Relaxed structures from a DFT study of these cases:
- a regular Si-Si bond with added O near the interface of Si4O5N2 on Si(001)
- a regular Si-Si bond near the interface of Si4O5N2 on Si(001)

They can include metastable forms and reference structures, such as a clean host or a free molecule. Learned potentials proposed many of the starting structures, and made any amorphous part.

A periodic cell (H6N22O55Si154, charge +1, net moment 1 μB), relaxed in r2SCAN:
237
Lattice="11.5491 0 0 0 11.5491 0 -0.5436 -0.5228 28.8671" pbc="T T T"
O 10.963 7.244 0.146
O 0.445 11.337 0.263
O 3.359 11.338 0.335
O 5.575 2.803 0.511
Si 9.262 3.812 0.524
Si 10.353 11.413 0.478
Si 4.574 7.375 0.643
Si 4.999 11.215 0.607
Si 1.964 3.62 0.681
O 5.122 5.754 0.765
Si 4.455 4.081 1.004
Si 2.279 7.533 1.021
Si 9.533 7.456 1.001
Si 1.883 11.354 1.104
O 5.629 7.967 1.735
Si 9.673 1.806 1.781
Si 5.673 1.595 1.88
Si 9.616 9.585 1.953
Si 1.766 5.541 2.118
Si 1.872 1.843 2.202
Si 9.438 5.51 2.193
Si 5.587 9.554 2.264
Si 1.873 9.415 2.354
Si 5.541 5.32 2.57
Si 7.678 1.795 3.199
Si 3.837 1.903 3.431
Si 11.418 1.878 3.418
Si 7.667 9.643 3.369
Si 11.395 5.6 3.498
Si 11.397 9.473 3.511
Si 7.588 5.671 3.576
Si 3.567 5.71 3.682
Si 3.747 9.574 3.712
Si 11.416 -0.077 4.772
Si 7.614 -0.028 4.753
Si 7.578 3.654 4.78
Si 7.582 7.687 4.794
Si 3.765 0.016 4.885
Si 3.739 3.732 4.923
Si 11.417 3.715 4.881
Si 11.375 7.551 4.856
Si 3.691 7.63 5.002
Si 5.705 -0.076 6.176
Si 9.511 -0.072 6.159
Si 1.78 -0.046 6.16
Si 1.787 3.707 6.248
Si 5.689 3.703 6.22
Si 9.477 3.712 6.21
Si 5.685 7.6 6.225
Si 9.465 7.596 6.216
Si 1.728 7.603 6.263
Si 1.754 9.575 7.53
Si 9.48 9.551 7.54
Si 1.772 1.797 7.599
Si 5.664 1.79 7.584
Si 9.493 1.798 7.584
Si 1.78 5.657 7.593
Si 5.687 5.655 7.566
Si 9.461 5.657 7.567
Si 5.657 9.545 7.551
Si 3.718 1.776 8.917
Si 7.567 1.78 8.946
Si -0.156 5.656 8.944
Si 3.732 5.659 8.925
Si 3.686 9.539 8.871
Si 7.567 9.54 8.923
Si -0.146 9.566 8.911
Si -0.139 1.789 8.955
Si 7.568 5.656 8.964
Si 3.691 7.63 10.249
Si -0.144 -0.119 10.344
Si 3.688 -0.136 10.291
Si 7.547 -0.125 10.339
Si -0.144 3.71 10.293
Si 3.713 3.698 10.262
Si 7.547 3.702 10.28
Si -0.136 7.635 10.258
Si 7.557 7.618 10.279
Si 1.797 3.674 11.638
Si 5.622 3.703 11.632
Si 9.464 3.659 11.616
Si 9.494 7.639 11.618
Si 5.608 7.686 11.611
Si 1.796 -0.144 11.701
Si 5.585 -0.135 11.673
Si 9.478 -0.124 11.697
Si 1.775 7.588 11.65
Si 9.503 5.638 12.828
Si 5.554 5.716 12.845
Si 5.577 1.779 13.024
Si 1.772 5.608 12.956
Si 1.766 1.777 13.072
Si 9.458 1.786 13.068
Si 1.824 9.482 13.082
Si 5.631 9.544 13.114
Si 9.466 9.516 13.077
Si 7.536 5.789 14.035
Si -0.2 5.449 14.243
Si 3.707 5.686 14.305
Si -0.17 1.72 14.448
Si 7.491 1.737 14.386
Si 3.69 1.829 14.447
Si -0.136 9.432 14.398
Si 3.727 9.473 14.53
Si 7.569 9.64 14.515
Si 7.332 3.871 15.281
Si -0.122 7.373 15.522
Si 7.531 7.562 15.583
Si -0.184 -0.232 15.814
Si 3.739 -0.089 15.82
Si -0.257 3.623 15.837
Si 3.62 3.822 15.751
Si 3.734 7.485 15.868
Si 7.62 -0.005 16.062
Si 9.065 3.857 16.744
Si 5.631 4.452 16.804
Si 9.484 7.092 16.766
Si 5.774 6.806 16.933
Si 1.684 6.88 16.921
Si 1.748 0.184 17.023
H 1.733 1.682 17.04
Si 1.708 4.376 17.07
Si 5.575 -0.039 17.32
N 9.276 5.433 17.389
Si 9.67 -0.048 17.479
O 8.304 2.764 17.787
O 1.352 7.84 18.22
O 5.354 10.111 18.217
N 5.64 1.345 18.441
O 6.047 3.955 18.352
N 9.75 7.629 18.413
O 10.235 1.102 18.537
O 6.254 6.99 18.495
O 9.438 10.229 18.465
Si 6.901 2.595 18.615
O 1.986 3.711 18.556
Si 9.675 5.998 18.93
Si 1.833 -0.058 19.355
O 11.107 5.425 19.434
Si 9.358 8.927 19.422
N 3.547 -0.109 19.624
O 3.393 8.659 19.555
Si 4.408 9.931 19.552
Si 1.785 8.367 19.677
Si 4.527 1.316 19.802
Si 7.105 7.045 19.872
Si 10.86 1.311 20.038
N 1.035 1.482 19.951
Si 1.909 3.034 20.034
N 7.777 8.64 20.03
N 1.164 9.984 20.037
O 7.402 2.284 20.116
N 8.441 5.891 20.091
N 3.468 2.518 20.591
O 1.319 7.095 20.669
O 7.538 -0.34 20.843
Si 0.41 5.692 20.795
O 10.347 9.016 20.759
O 5.381 9.683 20.82
O 10.601 -0.011 20.929
O 10.133 2.49 20.889
H 6.112 6.808 20.922
O 1.294 4.289 20.972
Si 6.982 9.708 21.085
Si 7.033 1.155 21.246
Si -0.118 10.175 21.167
N 5.352 1.146 21.359
Si 8.964 5.603 21.691
N 10.688 5.858 21.986
H 2.871 0.515 22.101
Si 3.862 1.595 22.085
O 8.594 4.12 22.216
Si 9.236 2.643 22.254
O 7.986 1.62 22.467
O 8.059 6.64 22.548
O 7.244 9.209 22.624
O 0.541 10.307 22.656
Si 7.186 7.746 23.314
O 5.613 7.298 23.392
O 10.17 2.412 23.549
H 1.17 4.728 23.642
O 3.938 2 23.675
Si 10.878 6.152 23.666
O 10.72 7.73 24.041
Si 1.004 10.819 24.142
N 0.778 5.455 24.226
O 2.511 -0.138 24.375
H 7.005 4.336 24.419
O 3.217 7.976 24.363
O 9.601 5.496 24.451
O 0.039 0.479 24.599
Si 4.698 7.409 24.718
Si 3.572 0.968 24.915
Si 10.485 1.607 24.906
N 7.799 7.685 24.921
N 0.876 9.412 25.108
N 7.103 4.86 25.28
Si 8.359 6.038 25.336
Si 10.889 8.712 25.322
O 4.907 0.202 25.426
O 9.779 9.873 25.435
O 4.623 5.956 25.487
Si 2.171 8.406 25.548
O 9.195 0.883 25.582
N 5.362 8.551 25.82
Si 1.273 5.474 25.863
O 11.05 2.698 25.951
Si 7.042 8.774 26.032
N 7.268 10.498 26.027
O 2.437 4.369 26.064
O 3.038 1.852 26.175
O 1.762 6.978 26.202
Si 8.896 10.979 26.234
Si 5.745 5.08 26.293
Si 5.904 -0.19 26.652
O 10.89 7.868 26.698
O 2.929 9.253 26.693
Si 3.29 3.289 26.903
N 5.03 3.621 26.957
N -0.031 5.171 26.971
N 8.864 6.155 26.95
Si 4.432 8.968 27.182
Si 10.987 3.562 27.303
O 6.403 1.191 27.38
Si 10.467 6.471 27.405
O 6.314 5.925 27.572
O 7.406 8.336 27.562
O 9.232 10.995 27.827
N 5.096 10.405 27.872
Si 5.991 2.616 27.989
O 9.545 3.585 28.022
Si 7.648 6.773 27.988
O 4.352 7.693 28.179
O 0.313 2.773 28.406
H 1.264 7.224 28.51
N 2.833 3.356 28.555
O 7.205 3.333 28.735

A periodic cell (H6N22O55Si154, charge +2), relaxed in r2SCAN:
237
Lattice="11.5491 0 0 0 11.5491 0 -0.5436 -0.5228 28.8671" pbc="T T T"
O 10.955 7.235 0.159
O 0.435 11.349 0.252
O 3.358 11.353 0.314
O 5.798 2.859 0.513
Si 10.34 11.41 0.457
Si 9.303 3.822 0.563
Si 4.57 7.423 0.62
Si 4.998 11.23 0.573
Si 1.989 3.591 0.665
O 5.199 5.827 0.696
Si 4.767 4.179 0.871
Si 2.265 7.543 0.987
Si 9.514 7.457 0.993
Si 1.879 11.352 1.079
Si 9.658 1.791 1.786
O 5.595 7.986 1.753
Si 5.699 1.581 1.88
Si 9.6 9.586 1.94
Si 1.678 5.554 2.059
Si 1.861 1.832 2.199
Si 9.367 5.524 2.208
Si 1.857 9.419 2.334
Si 5.571 9.582 2.267
Si 5.418 5.391 2.631
Si 7.68 1.763 3.222
Si 3.838 1.901 3.429
Si 11.406 1.878 3.42
Si 7.653 9.636 3.365
Si 11.34 5.598 3.496
Si 11.38 9.475 3.496
Si 7.524 5.627 3.603
Si 3.432 5.72 3.684
Si 3.721 9.586 3.7
Si 7.6 -0.053 4.771
Si 11.404 -0.082 4.767
Si 7.553 3.618 4.806
Si 11.348 7.555 4.846
Si 7.529 7.673 4.786
Si 3.746 0.016 4.887
Si 3.722 3.731 4.921
Si 11.4 3.713 4.878
Si 3.643 7.647 5.001
Si 5.684 -0.079 6.181
Si 9.502 -0.081 6.164
Si 1.759 -0.041 6.162
Si 5.664 3.699 6.237
Si 9.464 3.702 6.217
Si 5.641 7.591 6.225
Si 9.43 7.579 6.199
Si 1.765 3.71 6.251
Si 1.69 7.608 6.269
Si 9.454 9.537 7.533
Si 1.73 9.579 7.536
Si 1.754 1.799 7.603
Si 5.638 1.783 7.594
Si 9.476 1.788 7.59
Si 1.76 5.661 7.596
Si 5.663 5.653 7.575
Si 9.44 5.651 7.568
Si 5.622 9.539 7.552
Si 3.696 1.772 8.927
Si 7.548 1.776 8.949
Si 3.71 5.656 8.933
Si 11.373 5.651 8.946
Si 3.66 9.535 8.879
Si 7.542 9.533 8.918
Si 11.377 9.559 8.91
Si -0.156 1.787 8.961
Si 7.549 5.653 8.967
Si -0.164 -0.125 10.345
Si 3.668 -0.141 10.3
Si 7.527 -0.131 10.339
Si -0.161 3.707 10.299
Si 3.695 3.694 10.269
Si 7.53 3.698 10.284
Si -0.152 7.63 10.261
Si 3.673 7.626 10.257
Si 7.538 7.615 10.281
Si 1.78 3.67 11.644
Si 5.606 3.7 11.638
Si 9.447 3.656 11.621
Si 9.477 7.636 11.62
Si 5.592 7.682 11.615
Si 1.776 -0.15 11.706
Si 5.569 -0.139 11.677
Si 9.458 -0.129 11.699
Si 1.758 7.582 11.656
Si 9.489 5.635 12.833
Si 5.541 5.713 12.851
Si 5.564 1.776 13.029
Si 1.758 5.604 12.963
Si 1.751 1.772 13.076
Si 9.444 1.781 13.072
Si 1.811 9.477 13.087
Si 5.618 9.54 13.12
Si 9.452 9.512 13.08
Si 7.522 5.786 14.041
Si -0.213 5.444 14.248
Si 3.694 5.684 14.311
Si 7.478 1.734 14.392
Si -0.148 9.426 14.399
Si -0.183 1.714 14.453
Si 3.677 1.824 14.451
Si 3.715 9.469 14.536
Si 7.556 9.637 14.519
Si 7.322 3.868 15.287
Si -0.13 7.369 15.526
Si 7.521 7.559 15.59
Si -0.189 -0.239 15.814
Si 3.732 -0.093 15.826
Si -0.268 3.618 15.842
Si 3.609 3.819 15.754
Si 3.725 7.481 15.877
Si 7.611 -0.008 16.066
Si 9.057 3.854 16.751
Si 5.621 4.448 16.809
Si 9.477 7.09 16.77
Si 5.768 6.801 16.943
Si 1.674 6.879 16.929
Si 1.741 0.176 17.03
H 1.721 1.674 17.044
Si 1.699 4.373 17.074
Si 5.569 -0.043 17.328
N 9.276 5.431 17.393
Si 9.666 -0.054 17.476
O 8.295 2.761 17.792
O 1.344 7.839 18.227
O 5.35 10.106 18.222
O 6.036 3.949 18.355
N 9.753 7.629 18.415
O 10.238 1.102 18.523
N 5.636 1.338 18.451
O 6.257 6.979 18.503
O 9.435 10.229 18.468
Si 6.893 2.592 18.622
O 1.983 3.705 18.557
Si 9.684 5.997 18.932
Si 1.833 -0.063 19.364
O 11.116 5.426 19.438
Si 9.359 8.926 19.426
N 3.545 -0.114 19.635
O 3.391 8.655 19.558
Si 4.407 9.925 19.558
Si 1.783 8.365 19.685
Si 4.525 1.309 19.814
Si 7.113 7.037 19.877
Si 10.859 1.311 20.025
N 1.035 1.478 19.951
Si 1.91 3.029 20.034
N 7.778 8.636 20.032
O 7.393 2.286 20.125
N 8.456 5.889 20.098
N 1.165 9.982 20.052
N 3.467 2.515 20.596
O 1.327 7.091 20.677
O 7.531 -0.342 20.845
Si 0.424 5.686 20.797
O 10.344 9.018 20.767
O 5.38 9.674 20.826
O 10.592 -0.008 20.918
O 10.127 2.494 20.868
H 6.126 6.798 20.932
O 1.304 4.284 20.976
Si 6.982 9.704 21.086
Si -0.126 10.183 21.171
Si 7.028 1.153 21.252
N 5.348 1.145 21.376
Si 8.985 5.594 21.693
N 10.71 5.839 21.999
H 2.87 0.522 22.121
Si 3.858 1.605 22.094
Si 9.239 2.636 22.236
O 8.602 4.116 22.221
O 7.989 1.617 22.468
O 8.085 6.628 22.558
O 7.253 9.202 22.625
O 0.518 10.341 22.67
Si 7.203 7.736 23.303
O 5.629 7.283 23.382
O 10.188 2.393 23.52
O 3.919 2.025 23.689
H 1.24 4.725 23.651
Si 10.912 6.118 23.679
O 10.754 7.694 24.069
N 0.82 5.424 24.25
Si 0.994 10.84 24.153
O 3.228 7.986 24.343
O 2.501 -0.117 24.397
H 7.014 4.332 24.4
O 9.63 5.466 24.463
O 0.045 0.498 24.652
Si 4.705 7.409 24.695
Si 3.568 0.984 24.921
Si 10.466 1.617 24.896
N 7.815 7.666 24.914
N 0.881 9.419 25.106
N 7.114 4.846 25.268
Si 8.38 6.021 25.325
Si 10.904 8.702 25.328
O 4.913 0.213 25.404
O 9.79 9.863 25.424
O 4.62 5.95 25.466
Si 2.186 8.426 25.526
O 9.178 0.879 25.56
N 5.375 8.545 25.804
O 10.961 2.744 25.939
Si 1.313 5.492 25.885
Si 7.059 8.761 26.01
N 7.277 10.482 25.992
O 3.068 1.855 26.219
O 2.461 4.386 26.208
O 1.795 7 26.2
Si 8.901 10.972 26.208
Si 5.756 5.095 26.267
Si 5.924 -0.196 26.605
O 10.895 7.879 26.722
O 2.946 9.284 26.664
N 8.877 6.133 26.948
Si 3.326 3.27 26.973
N 5.061 3.631 26.987
N 0.005 5.2 26.979
Si 4.446 8.995 27.149
O 6.466 1.18 27.315
Si -0.482 3.583 27.293
Si 10.475 6.473 27.411
O 6.314 5.953 27.537
O 7.43 8.341 27.545
N 5.11 10.43 27.847
O 9.224 10.998 27.809
Si 6.119 2.615 27.903
Si 7.658 6.777 27.965
O 0.533 2.745 28.236
O 9.763 3.648 28.221
O 4.364 7.746 28.177
H 1.261 7.253 28.476
O 7.357 3.364 28.559
N 2.956 3.298 28.693

A periodic cell (H6N22O55Si154), relaxed in r2SCAN:
237
Lattice="11.5491 0 0 0 11.5491 0 -0.5436 -0.5228 28.8671" pbc="T T T"
O 10.942 7.292 0.169
O 0.443 11.306 0.224
O 3.353 11.353 0.327
O 5.655 2.547 0.512
Si 10.355 11.409 0.464
Si 9.266 3.83 0.569
O 5.225 6.01 0.623
Si 4.989 11.168 0.602
Si 1.935 3.605 0.707
Si 4.592 7.502 0.66
Si 9.508 7.471 1.023
Si 2.29 7.577 1.026
Si 1.868 11.349 1.093
Si 4.406 3.524 1.298
Si 9.69 1.8 1.784
O 5.594 8.067 1.818
Si 5.809 1.387 1.902
Si 9.595 9.603 1.963
Si 5.503 5.341 2.146
Si 1.749 5.563 2.091
Si 1.808 1.814 2.213
Si 9.414 5.525 2.22
Si 5.551 9.633 2.317
Si 1.865 9.437 2.375
Si 7.732 1.741 3.231
Si 3.853 1.974 3.255
Si 11.395 1.841 3.45
Si 7.653 9.662 3.387
Si 7.451 5.632 3.454
Si 11.391 5.601 3.482
Si 3.643 5.697 3.543
Si 11.382 9.479 3.515
Si 3.714 9.638 3.763
Si 7.551 3.659 4.733
Si 7.539 7.639 4.732
Si 7.63 -0.048 4.805
Si 3.745 3.745 4.833
Si 11.364 7.542 4.844
Si 11.406 11.453 4.809
Si 3.759 0.098 4.885
Si 11.409 3.713 4.865
Si 3.698 7.608 4.92
Si 5.688 -0.087 6.18
Si 9.514 -0.091 6.2
Si 1.79 -0.049 6.165
Si 1.805 3.7 6.197
Si 5.666 3.683 6.177
Si 9.454 3.716 6.173
Si 1.744 7.582 6.216
Si 5.665 7.586 6.19
Si 9.429 7.574 6.172
Si 5.673 5.637 7.529
Si 9.448 5.65 7.544
Si 5.651 9.525 7.533
Si 9.465 9.513 7.535
Si 1.757 9.553 7.503
Si 1.766 1.804 7.581
Si 5.655 1.788 7.571
Si 9.482 1.809 7.574
Si 1.781 5.643 7.558
Si -0.143 1.797 8.939
Si 3.71 1.774 8.904
Si 7.556 1.78 8.936
Si -0.159 5.647 8.914
Si 3.727 5.648 8.903
Si 7.552 5.645 8.939
Si -0.146 9.536 8.888
Si 3.682 9.525 8.856
Si 7.554 9.517 8.915
Si -0.137 7.617 10.246
Si 3.687 7.617 10.236
Si -0.149 -0.131 10.312
Si 3.683 -0.145 10.274
Si 7.54 -0.135 10.321
Si -0.148 3.711 10.283
Si 3.708 3.693 10.251
Si 7.54 3.699 10.271
Si 7.549 7.599 10.271
Si 1.793 3.671 11.629
Si 5.616 3.699 11.626
Si 9.459 3.657 11.607
Si 1.774 7.575 11.64
Si 9.491 7.623 11.606
Si 5.602 7.673 11.603
Si 1.788 -0.153 11.682
Si 5.58 -0.142 11.661
Si 9.475 -0.135 11.677
Si 9.501 5.63 12.828
Si 5.552 5.708 12.846
Si 5.574 1.773 13.016
Si 1.771 5.601 12.954
Si 1.761 1.769 13.058
Si 9.456 1.776 13.053
Si 1.821 9.474 13.07
Si 5.628 9.536 13.105
Si 9.464 9.507 13.062
Si 7.535 5.782 14.036
Si -0.201 5.444 14.243
Si 3.705 5.68 14.307
Si -0.173 1.714 14.44
Si 7.49 1.732 14.38
Si 3.685 1.822 14.438
Si -0.138 9.423 14.388
Si 3.724 9.466 14.523
Si 7.568 9.631 14.507
Si 7.335 3.865 15.284
Si -0.121 7.369 15.524
Si 7.535 7.555 15.585
Si 3.618 3.814 15.749
Si -0.184 -0.24 15.806
Si 3.737 -0.095 15.815
Si -0.258 3.616 15.835
Si 3.736 7.48 15.871
Si 7.618 -0.011 16.056
Si 9.068 3.855 16.75
Si 5.63 4.445 16.803
Si 9.488 7.088 16.773
Si 5.78 6.8 16.938
Si 1.685 6.876 16.925
Si 1.746 0.173 17.023
H 1.729 1.672 17.045
Si 1.708 4.37 17.07
Si 5.573 -0.043 17.319
N 9.286 5.429 17.403
Si 9.671 -0.055 17.472
O 8.304 2.761 17.793
O 1.351 7.829 18.231
O 5.35 10.106 18.216
N 5.639 1.337 18.447
O 6.044 3.947 18.353
N 9.758 7.63 18.421
O 10.241 1.101 18.525
O 6.272 6.978 18.5
O 9.443 10.229 18.469
Si 6.899 2.588 18.617
O 1.986 3.708 18.559
Si 9.687 5.998 18.942
Si 1.835 -0.062 19.358
Si 9.365 8.929 19.43
O 11.116 5.43 19.457
N 3.548 -0.113 19.63
O 3.393 8.656 19.558
Si 4.409 9.927 19.553
Si 1.785 8.362 19.686
Si 4.528 1.311 19.812
N 1.037 1.479 19.95
Si 7.119 7.04 19.881
Si 10.86 1.312 20.028
Si 1.912 3.031 20.036
N 7.783 8.64 20.035
N 1.166 9.982 20.046
O 7.4 2.279 20.119
N 8.46 5.894 20.108
N 3.47 2.515 20.594
O 1.327 7.094 20.684
Si 0.42 5.688 20.819
O 10.352 9.022 20.771
O 5.382 9.678 20.819
O 7.534 -0.344 20.852
O 10.594 -0.01 20.915
O 10.13 2.492 20.874
H 6.12 6.804 20.925
O 1.304 4.284 20.979
Si 6.982 9.702 21.094
Si -0.115 10.186 21.178
Si 7.033 1.153 21.253
N 5.352 1.147 21.37
Si 8.981 5.606 21.712
N 10.709 5.842 22.022
H 2.882 0.514 22.113
Si 3.862 1.603 22.099
Si 9.242 2.643 22.247
O 8.599 4.119 22.216
O 7.992 1.621 22.466
O 8.068 6.643 22.553
O 7.235 9.199 22.629
O 0.543 10.358 22.663
Si 7.183 7.737 23.327
O 5.613 7.279 23.4
O 10.186 2.409 23.53
O 3.92 2.038 23.679
H 1.181 4.68 23.722
Si 10.897 6.123 23.713
O 10.746 7.705 24.075
Si 1.008 10.855 24.16
N 0.797 5.424 24.29
O 2.509 -0.091 24.4
O 3.218 7.962 24.36
H 7.025 4.294 24.462
O 9.592 5.485 24.467
O 0.046 0.511 24.631
Si 4.698 7.395 24.731
Si 3.568 1.024 24.947
Si 10.479 1.634 24.913
N 7.799 7.683 24.927
N 0.877 9.429 25.094
N 7.099 4.851 25.304
Si 10.894 8.726 25.33
O 4.918 0.262 25.423
Si 8.352 6.034 25.36
O 9.781 9.889 25.408
O 4.616 5.94 25.494
Si 2.175 8.428 25.537
O 9.192 0.896 25.571
N 5.363 8.562 25.807
O 11.003 2.759 25.937
Si 1.285 5.495 25.94
Si 7.042 8.79 26.028
N 7.267 10.514 26.001
O 3.04 1.907 26.205
O 1.757 7.016 26.219
Si 8.896 10.989 26.22
O 2.436 4.411 26.274
Si 5.737 5.071 26.323
Si 5.931 -0.135 26.64
O 2.937 9.317 26.642
O 10.883 7.915 26.725
N 5.044 3.619 27.027
N -0.053 5.216 27
N 8.864 6.181 26.966
Si 3.311 3.291 27.052
Si 4.436 9.045 27.151
O 6.494 1.239 27.324
Si 10.973 3.601 27.309
Si 10.458 6.517 27.432
O 6.319 5.99 27.527
O 7.422 8.377 27.559
N 5.099 10.473 27.848
O 9.229 10.997 27.812
Si 6.011 2.6 28.043
Si 7.641 6.81 27.994
O 9.549 3.587 28.059
O 4.361 7.845 28.211
O 0.367 2.81 28.341
H 1.237 7.309 28.534
N 2.908 3.208 28.719
O 7.199 3.349 28.801

A periodic cell (H6N22O55Si154, charge +2), relaxed in r2SCAN:
237
Lattice="11.5491 0 0 0 11.5491 0 -0.5436 -0.5228 28.8671" pbc="T T T"
O 10.918 7.21 0.18
O 0.422 11.34 0.257
O 3.354 11.353 0.322
O 5.16 5.833 0.364
Si 10.325 11.403 0.452
O 5.885 3.003 0.578
Si 2.011 3.55 0.638
Si 9.288 3.825 0.574
Si 4.604 7.361 0.6
Si 4.999 11.241 0.558
Si 4.797 4.337 0.866
Si 9.463 7.44 0.986
Si 2.291 7.521 0.994
Si 1.871 11.334 1.076
O 5.629 7.962 1.713
Si 5.718 1.628 1.83
Si 9.644 1.785 1.786
Si 9.576 9.571 1.931
Si 1.558 5.534 2.006
Si 1.85 1.817 2.194
Si 9.212 5.516 2.221
Si 5.568 9.546 2.235
Si 1.841 9.395 2.323
Si 5.2 4.958 3.034
Si 7.678 1.747 3.228
Si 3.853 1.848 3.388
Si 11.4 1.869 3.413
Si 7.633 9.612 3.363
Si 11.232 5.594 3.462
Si 11.363 9.466 3.481
Si 7.392 5.575 3.668
Si 3.249 5.806 3.652
Si 3.716 9.558 3.67
Si 7.599 -0.074 4.767
Si 11.412 3.72 4.85
Si 11.318 7.546 4.83
Si 7.495 7.652 4.789
Si 11.399 11.457 4.757
Si 3.758 -0.017 4.87
Si 7.621 3.581 4.854
Si 3.838 3.703 4.851
Si 3.616 7.658 5.027
Si 1.764 -0.04 6.139
Si 5.687 -0.096 6.178
Si 9.503 -0.094 6.16
Si 9.518 3.68 6.249
Si 1.797 3.765 6.197
Si 5.626 7.583 6.236
Si 9.409 7.565 6.193
Si 5.724 3.672 6.266
Si 1.655 7.63 6.272
Si 9.448 9.525 7.528
Si 1.719 9.596 7.538
Si 1.792 1.823 7.553
Si 5.647 1.756 7.608
Si 9.499 1.765 7.601
Si 5.667 5.644 7.58
Si 9.45 5.644 7.571
Si 1.773 5.68 7.588
Si 5.612 9.532 7.56
Si -0.122 1.796 8.943
Si 3.701 1.77 8.926
Si -0.167 5.647 8.944
Si 3.716 5.655 8.936
Si 3.651 9.535 8.882
Si 7.54 9.526 8.918
Si 11.37 9.561 8.911
Si 7.564 1.767 8.954
Si 7.557 5.645 8.97
Si -0.145 -0.119 10.337
Si 3.665 -0.141 10.301
Si 7.534 -0.139 10.342
Si -0.148 3.706 10.296
Si 3.699 3.693 10.27
Si 7.537 3.692 10.286
Si -0.139 7.63 10.258
Si 3.677 7.626 10.259
Si 7.545 7.61 10.282
Si 1.787 3.669 11.648
Si 5.611 3.699 11.639
Si 9.457 3.653 11.62
Si 9.488 7.632 11.617
Si 5.598 7.682 11.616
Si 1.782 -0.152 11.713
Si 5.572 -0.138 11.676
Si 9.472 -0.122 11.693
Si 1.766 7.582 11.66
Si 9.499 5.633 12.831
Si 5.547 5.712 12.852
Si 5.568 1.776 13.031
Si 1.765 5.603 12.966
Si 1.756 1.772 13.08
Si 9.451 1.781 13.074
Si 1.819 9.475 13.092
Si 5.623 9.541 13.12
Si 9.467 9.514 13.073
Si 7.531 5.786 14.038
Si -0.206 5.445 14.252
Si 3.701 5.686 14.315
Si 7.484 1.736 14.392
Si -0.14 9.426 14.402
Si -0.176 1.715 14.457
Si 3.682 1.825 14.455
Si 3.723 9.47 14.541
Si 7.567 9.64 14.514
Si 7.33 3.87 15.287
Si -0.123 7.37 15.53
Si 7.532 7.56 15.585
Si -0.182 -0.239 15.817
Si 3.736 -0.092 15.831
Si -0.261 3.62 15.847
Si 3.615 3.821 15.757
Si 3.732 7.483 15.882
Si 7.618 -0.006 16.066
Si 9.064 3.857 16.755
Si 5.628 4.451 16.809
Si 9.484 7.092 16.773
Si 5.778 6.804 16.942
Si 1.68 6.885 16.939
Si 1.746 0.172 17.038
H 1.724 1.671 17.049
Si 1.705 4.377 17.08
Si 5.574 -0.04 17.332
N 9.285 5.434 17.397
Si 9.673 -0.049 17.478
O 8.299 2.764 17.791
O 1.348 7.847 18.234
O 5.355 10.108 18.223
O 6.042 3.952 18.354
N 9.76 7.634 18.416
O 10.245 1.112 18.518
N 5.641 1.341 18.453
O 6.274 6.981 18.498
O 9.444 10.233 18.468
Si 6.898 2.595 18.624
O 1.989 3.704 18.56
Si 9.694 6.002 18.936
Si 1.838 -0.061 19.376
O 11.126 5.433 19.443
Si 9.366 8.931 19.428
N 3.552 -0.111 19.636
O 3.396 8.66 19.56
Si 4.413 9.928 19.562
Si 1.789 8.37 19.695
Si 4.531 1.313 19.819
Si 7.123 7.041 19.878
Si 10.862 1.317 20.024
N 1.039 1.48 19.956
Si 1.916 3.031 20.04
N 7.784 8.642 20.03
O 7.399 2.291 20.126
N 8.468 5.895 20.102
N 1.172 9.986 20.071
N 3.472 2.517 20.601
O 1.336 7.094 20.683
O 7.536 -0.336 20.842
Si 0.431 5.69 20.805
O 10.35 9.022 20.771
O 5.387 9.678 20.828
O 10.585 -0.006 20.904
O 10.135 2.499 20.871
H 6.13 6.799 20.926
O 1.311 4.287 20.978
Si 6.989 9.71 21.087
Si -0.128 10.193 21.182
Si 7.035 1.157 21.254
N 5.354 1.15 21.38
Si 8.993 5.601 21.7
N 10.721 5.843 22.008
H 2.884 0.514 22.122
Si 3.863 1.605 22.101
Si 9.246 2.641 22.24
O 8.608 4.12 22.22
O 7.996 1.621 22.468
O 8.086 6.636 22.553
O 7.265 9.209 22.624
O 0.492 10.378 22.686
Si 7.201 7.742 23.302
O 5.624 7.305 23.366
O 10.19 2.396 23.526
O 3.912 2.033 23.692
H 1.251 4.712 23.67
Si 10.921 6.108 23.693
O 10.763 7.68 24.098
Si 0.97 10.864 24.176
N 0.827 5.41 24.267
O 3.217 7.994 24.328
O 2.479 -0.096 24.401
H 7.04 4.313 24.366
O 9.628 5.457 24.453
O 0.031 0.521 24.702
Si 4.693 7.409 24.679
Si 3.554 0.998 24.93
Si 10.431 1.628 24.917
N 7.809 7.664 24.912
N 0.864 9.431 25.11
N 7.112 4.841 25.227
Si 8.377 6.014 25.314
Si 10.896 8.701 25.35
O 4.898 0.222 25.405
O 4.605 5.934 25.416
O 9.774 9.856 25.432
O 9.137 0.87 25.542
Si 2.178 8.441 25.513
N 5.362 8.53 25.805
Si 1.324 5.5 25.903
O 10.845 2.768 25.981
Si 7.044 8.759 26.007
N 7.255 10.483 25.991
O 3.05 1.867 26.225
Si 5.746 5.084 26.219
O 1.789 7.018 26.195
Si 8.878 10.967 26.205
O 2.468 4.401 26.258
Si 5.902 -0.196 26.61
O 2.939 9.313 26.636
O 10.887 7.89 26.754
N 5.071 3.616 26.946
N 8.881 6.121 26.936
Si 3.335 3.268 27.001
N 0.014 5.212 26.994
Si 4.425 8.991 27.145
Si -0.467 3.597 27.325
O 6.413 1.164 27.365
Si 10.47 6.471 27.426
O 6.318 5.983 27.45
O 7.441 8.349 27.537
N 5.096 10.42 27.84
O 9.213 11.008 27.805
Si 6.126 2.636 27.896
Si 7.65 6.776 27.934
O 0.602 2.718 28.168
O 4.304 7.772 28.186
O 7.451 3.346 28.416
O 9.887 3.716 28.39
H 1.249 7.235 28.496
N 3.001 3.242 28.736
